Ge3 S1 Se4 Y8 (No. 166); r2SCAN meta-GGA; plasma frequency 3.55 eV; rms Fermi velocity 7.22 ×10⁵ m/s; resistivity times mean free path 28.2 ×10⁻¹⁶ Ω m²; lowest plasma frequency 3.49 eV; highest plasma frequency 3.59 eV; resistivity times mean free path along best axis 27.8 ×10⁻¹⁶ Ω m²
Ga1 La3 Sn6 (No. 65); r2SCAN meta-GGA; plasma frequency 3.80 eV; rms Fermi velocity 5.17 ×10⁵ m/s; resistivity times mean free path 19.8 ×10⁻¹⁶ Ω m²; lowest plasma frequency 2.72 eV; highest plasma frequency 4.42 eV; resistivity times mean free path along best axis 15.0 ×10⁻¹⁶ Ω m²
TaMoB3 (Cmcm); r2SCAN meta-GGA; plasma frequency 5.30 eV; rms Fermi velocity 6.04 ×10⁵ m/s; resistivity times mean free path 11.4 ×10⁻¹⁶ Ω m²; lowest plasma frequency 3.40 eV; highest plasma frequency 6.13 eV; resistivity times mean free path along best axis 8.66 ×10⁻¹⁶ Ω m²
Br4 O1 Os1 Tl1 (No. 12); r2SCAN+rVV10; plasma frequency 2.26 eV; rms Fermi velocity 3.78 ×10⁵ m/s; resistivity times mean free path 41.6 ×10⁻¹⁶ Ω m²; lowest plasma frequency 0.85 eV; highest plasma frequency 3.49 eV; resistivity times mean free path along best axis 19.4 ×10⁻¹⁶ Ω m²
Ni2 S3 V1 (No. 11); r2SCAN+rVV10; plasma frequency 1.89 eV; rms Fermi velocity 2.17 ×10⁵ m/s; resistivity times mean free path 33.3 ×10⁻¹⁶ Ω m²; lowest plasma frequency 0.87 eV; highest plasma frequency 2.82 eV; resistivity times mean free path along best axis 16.5 ×10⁻¹⁶ Ω m²
Al1 Ga3 Zn1 (No. 2); r2SCAN meta-GGA; plasma frequency 9.02 eV; rms Fermi velocity 13.2 ×10⁵ m/s; resistivity times mean free path 8.34 ×10⁻¹⁶ Ω m²; lowest plasma frequency 7.73 eV; highest plasma frequency 10.07 eV; resistivity times mean free path along best axis 6.89 ×10⁻¹⁶ Ω m²
C1 Ho5 Si3 (No. 193); r2SCAN meta-GGA; plasma frequency 1.91 eV; rms Fermi velocity 2.03 ×10⁵ m/s; resistivity times mean free path 30.6 ×10⁻¹⁶ Ω m²; lowest plasma frequency 1.23 eV; highest plasma frequency 2.82 eV; resistivity times mean free path along best axis 15.9 ×10⁻¹⁶ Ω m²
La2 Sb4 Sc1 Zr1 (No. 10); r2SCAN+rVV10; plasma frequency 3.27 eV; rms Fermi velocity 6.32 ×10⁵ m/s; resistivity times mean free path 29.4 ×10⁻¹⁶ Ω m²; lowest plasma frequency 3.16 eV; highest plasma frequency 3.35 eV; resistivity times mean free path along best axis 28.6 ×10⁻¹⁶ Ω m²
Ga5 Pd3 Sr1 (No. 63); r2SCAN meta-GGA; plasma frequency 4.34 eV; rms Fermi velocity 6.36 ×10⁵ m/s; resistivity times mean free path 17.9 ×10⁻¹⁶ Ω m²; lowest plasma frequency 2.69 eV; highest plasma frequency 5.35 eV; resistivity times mean free path along best axis 12.7 ×10⁻¹⁶ Ω m²
Co1 Ge1 Mg1 Rh1 (No. 216); r2SCAN meta-GGA; plasma frequency 3.33 eV; rms Fermi velocity 4.93 ×10⁵ m/s; resistivity times mean free path 23.5 ×10⁻¹⁶ Ω m²
Au3 Cu6 Ge1 (No. 11); r2SCAN meta-GGA; plasma frequency 5.21 eV; rms Fermi velocity 7.14 ×10⁵ m/s; resistivity times mean free path 13.6 ×10⁻¹⁶ Ω m²; lowest plasma frequency 4.54 eV; highest plasma frequency 6.10 eV; resistivity times mean free path along best axis 10.1 ×10⁻¹⁶ Ω m²
Ca2NiCu3Ga4 (P-4m2); r2SCAN meta-GGA; plasma frequency 5.67 eV; rms Fermi velocity 6.87 ×10⁵ m/s; resistivity times mean free path 11.1 ×10⁻¹⁶ Ω m²; lowest plasma frequency 4.16 eV; highest plasma frequency 6.29 eV; resistivity times mean free path along best axis 8.86 ×10⁻¹⁶ Ω m²
LaPd7 (Fm-3m); r2SCAN meta-GGA; plasma frequency 3.51 eV; rms Fermi velocity 3.00 ×10⁵ m/s; resistivity times mean free path 14.4 ×10⁻¹⁶ Ω m²
Ag1 V1 Zr2 (No. 123); r2SCAN meta-GGA; plasma frequency 3.22 eV; rms Fermi velocity 3.13 ×10⁵ m/s; resistivity times mean free path 15.7 ×10⁻¹⁶ Ω m²; lowest plasma frequency 2.48 eV; highest plasma frequency 3.53 eV; resistivity times mean free path along best axis 12.9 ×10⁻¹⁶ Ω m²
In4 Sn3 (No. 11); r2SCAN meta-GGA; plasma frequency 6.89 eV; rms Fermi velocity 10.1 ×10⁵ m/s; resistivity times mean free path 11.3 ×10⁻¹⁶ Ω m²; lowest plasma frequency 6.23 eV; highest plasma frequency 7.77 eV; resistivity times mean free path along best axis 9.11 ×10⁻¹⁶ Ω m²
Mn7 N2 Zn1 (No. 123); r2SCAN meta-GGA; plasma frequency 2.38 eV; rms Fermi velocity 3.28 ×10⁵ m/s; resistivity times mean free path 32.5 ×10⁻¹⁶ Ω m²; lowest plasma frequency 1.63 eV; highest plasma frequency 2.67 eV; resistivity times mean free path along best axis 27.3 ×10⁻¹⁶ Ω m²
Al10 Fe2 Th1 (No. 63); r2SCAN meta-GGA; plasma frequency 2.04 eV; rms Fermi velocity 3.47 ×10⁵ m/s; resistivity times mean free path 44.3 ×10⁻¹⁶ Ω m²; lowest plasma frequency 1.77 eV; highest plasma frequency 2.20 eV; resistivity times mean free path along best axis 36.9 ×10⁻¹⁶ Ω m²
LaNiC2 (Cc); r2SCAN meta-GGA; plasma frequency 2.24 eV; rms Fermi velocity 2.50 ×10⁵ m/s; resistivity times mean free path 26.0 ×10⁻¹⁶ Ω m²; lowest plasma frequency 1.89 eV; highest plasma frequency 2.68 eV; resistivity times mean free path along best axis 19.7 ×10⁻¹⁶ Ω m²
Mn3 Pd1 S6 (No. 148); r2SCAN meta-GGA; plasma frequency 1.47 eV; rms Fermi velocity 2.62 ×10⁵ m/s; resistivity times mean free path 62.8 ×10⁻¹⁶ Ω m²; lowest plasma frequency 0.81 eV; highest plasma frequency 1.71 eV; resistivity times mean free path along best axis 47.1 ×10⁻¹⁶ Ω m²
Al1 N2 S1 Ti4 (No. 187); r2SCAN meta-GGA; plasma frequency 3.58 eV; rms Fermi velocity 3.30 ×10⁵ m/s; resistivity times mean free path 14.1 ×10⁻¹⁶ Ω m²; lowest plasma frequency 2.49 eV; highest plasma frequency 4.01 eV; resistivity times mean free path along best axis 11.3 ×10⁻¹⁶ Ω m²
K2 Te4 Tl1 U1 (No. 10); r2SCAN+rVV10; plasma frequency 1.35 eV; rms Fermi velocity 2.19 ×10⁵ m/s; resistivity times mean free path 69.3 ×10⁻¹⁶ Ω m²; lowest plasma frequency 0.14 eV; highest plasma frequency 1.81 eV; resistivity times mean free path along best axis 38.1 ×10⁻¹⁶ Ω m²
Bi2 Pd3 Sr1 (No. 12); r2SCAN meta-GGA; plasma frequency 3.76 eV; rms Fermi velocity 5.24 ×10⁵ m/s; resistivity times mean free path 19.4 ×10⁻¹⁶ Ω m²; lowest plasma frequency 2.84 eV; highest plasma frequency 4.51 eV; resistivity times mean free path along best axis 13.5 ×10⁻¹⁶ Ω m²
Ga2 Ir3 Zn1 (No. 123); r2SCAN meta-GGA; plasma frequency 5.77 eV; rms Fermi velocity 10.2 ×10⁵ m/s; resistivity times mean free path 15.6 ×10⁻¹⁶ Ω m²; lowest plasma frequency 5.15 eV; highest plasma frequency 6.05 eV; resistivity times mean free path along best axis 14.0 ×10⁻¹⁶ Ω m²
HfRhGe2 (Pbam); r2SCAN meta-GGA; plasma frequency 2.11 eV; rms Fermi velocity 2.27 ×10⁵ m/s; resistivity times mean free path 27.0 ×10⁻¹⁶ Ω m²; lowest plasma frequency 1.78 eV; highest plasma frequency 2.34 eV; resistivity times mean free path along best axis 23.9 ×10⁻¹⁶ Ω m²